DFT results

Calculations on technetium in an interstitial position in c-elemental silicon (most stable geometry for each charge state) with hybrid DFT (HSE06) yield a ΔE^f (q = +1, EF = Ev, hydrostatic, ΔV/V0 = -1.5%) of 21 meV, a ΔE^f (q = +1, EF = Ev, hydrostatic, ΔV/V0 = +1.5%) of -17 meV, a formation energy relative to the unstrained crystal at -2% biaxial strain in the (001) plane, most stable orientation, defect charge +1, Fermi energy at the valence band edge of 134 meV, a formation energy relative to the unstrained crystal at +2% biaxial strain in the (001) plane, most stable orientation, defect charge +1, Fermi energy at the valence band edge of 145 meV, a formation energy at -1% strain under [110] uniaxial stress relative to the unstrained crystal, charge state +1, energetically most favourable orientation, Fermi level at the valence band maximum of 80 meV and a formation energy at +1% strain under [110] uniaxial stress relative to the unstrained crystal, charge state +1, energetically most favourable orientation, Fermi level at the valence band maximum of 31 meV.

With hybrid DFT (HSE06), we obtain for a pair made of a nitrogen substitutional on oxygen and a nitrogen substitutional on oxygen in indium gallium zinc oxide (InGaZnO4) in P2/m (chemically ordered cations, lowest-energy relaxed structure in each charge state) (remark: the supercell may bias an open shell's anisotropy; not checked against measurements) a ΔE^f (q = +1, EF = Ev, hydrostatic, ΔV/V0 = -1.5%) of 72 meV, a change in defect formation energy at -2% biaxial strain in the (001) plane for charge state +1, with the Fermi level at the VBM of -207 meV, a ΔEf (q = +1, EF = E_VBM) at -1% strain under uniaxial stress along [100] of 28 meV and a ΔEf (q = +1, EF = E_VBM) at +1% strain under uniaxial stress along [100] of -31 meV.

Calculations on Pt on Si's site in β-Si3N4 in P63/m (in its lowest form at each charge) with hybrid DFT (HSE06) (remark: not checked against measurements) yield a change in defect formation energy at -1.5% volumetric strain under hydrostatic deformation, charge state 0 of 133 meV, a change in defect formation energy at +1.5% volumetric strain under hydrostatic deformation, charge state 0 of -138 meV, a change in defect formation energy at -2% biaxial strain in the (001) plane for charge state 0 of 295 meV, a change in defect formation energy at +2% biaxial strain in the (001) plane for charge state 0 of -372 meV, a strain-induced shift in formation energy for the lowest-energy defect orientation, uniaxial stress along [100], -1% strain, q = 0 of -64 meV and a strain-induced shift in formation energy for the lowest-energy defect orientation, uniaxial stress along [100], +1% strain, q = 0 of -231 meV.

Calculations on a pair made of a silicon substitutional on hafnium and a silicon substitutional on hafnium in hafnium dioxide (HfO2) in Pca21 (most stable geometry for each charge state) with hybrid DFT (HSE06) (remark: not checked against measurements) yield a change in defect formation energy at -1.5% volumetric strain under hydrostatic deformation, charge state 0 of -192 meV, a change in defect formation energy at +1.5% volumetric strain under hydrostatic deformation, charge state 0 of 151 meV, a change in defect formation energy at -2% biaxial strain in the (001) plane for charge state 0 of -146 meV, a change in defect formation energy at +2% biaxial strain in the (001) plane for charge state 0 of -213 meV, a ΔE^f (q = 0, σ ∥ [100], ε = -1%) of 113 meV and a ΔE^f (q = 0, σ ∥ [100], ε = +1%) of -149 meV.

Calculations on Hg on Al's site in α-Al2O3 in R-3c (in its lowest form at each charge) with hybrid DFT (HSE06) (remark: the supercell may bias an open shell's anisotropy; not checked against measurements) yield a ΔE^f (q = +1, EF = Ev, hydrostatic, ΔV/V0 = -1.5%) of 290 meV, a ΔE^f (q = +1, EF = Ev, hydrostatic, ΔV/V0 = +1.5%) of -282 meV, a change in defect formation energy at -2% biaxial strain in the (001) plane for charge state +1, with the Fermi level at the VBM of 697 meV, a change in defect formation energy at +2% biaxial strain in the (001) plane for charge state +1, with the Fermi level at the VBM of -470 meV, a formation energy at -1% strain under [100] uniaxial stress relative to the unstrained crystal, charge state +1, energetically most favourable orientation, Fermi level at the valence band maximum of 123 meV and a formation energy at +1% strain under [100] uniaxial stress relative to the unstrained crystal, charge state +1, energetically most favourable orientation, Fermi level at the valence band maximum of -82 meV.

Calculations on a pair made of hydrogen in an interstitial position and a fluorine substitutional on oxygen in baddeleyite (zirconium oxide) (most stable geometry for each charge state) with hybrid DFT (HSE06) (remark: the pair may not be bound; not checked against measurements) yield a ΔE^f (q = +2, EF = Ev, hydrostatic, ΔV/V0 = -1.5%) of 9 meV, a ΔE^f (q = +2, EF = Ev, hydrostatic, ΔV/V0 = +1.5%) of -54 meV, a change in defect formation energy at -2% biaxial strain in the (001) plane for charge state +2, with the Fermi level at the VBM of -34 meV, a change in defect formation energy at +2% biaxial strain in the (001) plane for charge state +2, with the Fermi level at the VBM of -74 meV, a ΔEf (q = +2, EF = E_VBM) at -1% strain under uniaxial stress along [100] of -48 meV and a ΔEf (q = +2, EF = E_VBM) at +1% strain under uniaxial stress along [100] of 36 meV.

Calculations on B on C's site in 4H-SiC in P63mc (in its lowest form at each charge) with hybrid DFT (HSE06) (remark: not checked against measurements) yield a change in defect formation energy at -1.5% volumetric strain under hydrostatic deformation, charge state 0 of 104 meV, a change in defect formation energy at +1.5% volumetric strain under hydrostatic deformation, charge state 0 of -104 meV, a change in defect formation energy at -2% biaxial strain in the (001) plane for charge state 0 of 159 meV, a change in defect formation energy at +2% biaxial strain in the (001) plane for charge state 0 of -244 meV, a strain-induced shift in formation energy for the lowest-energy defect orientation, uniaxial stress along [100], -1% strain, q = 0 of -29 meV and a strain-induced shift in formation energy for the lowest-energy defect orientation, uniaxial stress along [100], +1% strain, q = 0 of -82 meV.

Calculations on iridium in an interstitial position in wurtzite gallium mononitride (most stable geometry for each charge state) with hybrid DFT (HSE06) (remark: not checked against measurements) yield a ΔE^f (q = +1, EF = Ev, hydrostatic, ΔV/V0 = -1.5%) of 418 meV, a ΔE^f (q = +1, EF = Ev, hydrostatic, ΔV/V0 = +1.5%) of -403 meV, a change in defect formation energy at -2% biaxial strain in the (001) plane for charge state +1, with the Fermi level at the VBM of 765 meV, a change in defect formation energy at +2% biaxial strain in the (001) plane for charge state +1, with the Fermi level at the VBM of -596 meV, a formation energy at -1% strain under [100] uniaxial stress relative to the unstrained crystal, charge state +1, energetically most favourable orientation, Fermi level at the valence band maximum of 162 meV and a formation energy at +1% strain under [100] uniaxial stress relative to the unstrained crystal, charge state +1, energetically most favourable orientation, Fermi level at the valence band maximum of -94 meV.

Calculations on a pair made of a nitrogen self-interstitial and a nitrogen self-interstitial in wurtzite aluminium nitride in P63mc (most stable geometry for each charge state) with hybrid DFT (HSE06) (remark: not checked against measurements) yield a ΔE^f (q = +2, EF = Ev, hydrostatic, ΔV/V0 = -1.5%) of 371 meV, a ΔE^f (q = +2, EF = Ev, hydrostatic, ΔV/V0 = +1.5%) of -358 meV, a change in defect formation energy at -2% biaxial strain in the (001) plane for charge state +2, with the Fermi level at the VBM of 768 meV, a change in defect formation energy at +2% biaxial strain in the (001) plane for charge state +2, with the Fermi level at the VBM of -696 meV, a formation energy at -1% strain under [100] uniaxial stress relative to the unstrained crystal, charge state +2, energetically most favourable orientation, Fermi level at the valence band maximum of 9 meV and a formation energy at +1% strain under [100] uniaxial stress relative to the unstrained crystal, charge state +2, energetically most favourable orientation, Fermi level at the valence band maximum of -178 meV.

With hybrid DFT (HSE06), we obtain for N on O's site next to interstitial H in β-Ga2O3 in C2/m (in its lowest form at each charge) (remark: the pair may not be bound; the supercell may bias an open shell's anisotropy; not checked against measurements) a ΔE^f (q = +3, EF = Ev, hydrostatic, ΔV/V0 = -1.5%) of 135 meV, a ΔE^f (q = +3, EF = Ev, hydrostatic, ΔV/V0 = +1.5%) of -142 meV, a change in defect formation energy at -2% biaxial strain in the (001) plane for charge state +3, with the Fermi level at the VBM of 164 meV, a change in defect formation energy at +2% biaxial strain in the (001) plane for charge state +3, with the Fermi level at the VBM of 141 meV, a ΔEf (q = +3, EF = E_VBM) at -1% strain under uniaxial stress along [100] of -62 meV and a ΔEf (q = +3, EF = E_VBM) at +1% strain under uniaxial stress along [100] of 69 meV.

With hybrid DFT (HSE06), we obtain for a tungsten substitutional on hafnium in ordered Hf0.5Zr0.5O2 in Pc (chemically ordered alloy, most stable configuration at every charge state) (remark: the supercell may bias an open shell's anisotropy; not checked against measurements) a change in defect formation energy at -1.5% volumetric strain under hydrostatic deformation, charge state 0 of -52 meV, a change in defect formation energy at +1.5% volumetric strain under hydrostatic deformation, charge state 0 of 53 meV, a change in defect formation energy at -2% biaxial strain in the (001) plane for charge state 0 of -108 meV, a change in defect formation energy at +2% biaxial strain in the (001) plane for charge state 0 of 95 meV, a ΔE^f (q = 0, σ ∥ [100], ε = -1%) of -24 meV and a ΔE^f (q = 0, σ ∥ [100], ε = +1%) of 20 meV.